| crystal | symmetry | case | method | ionization potential [eV] | experiment |
|---|---|---|---|---|---|
| trigonal tellurium(10-11) surface | P3_121 | thickness t = 9.5 Å | PBEsol+SOC | 4.5 | Te (P3121): ionisation energy = 4.9 eV (photoemission threshold) |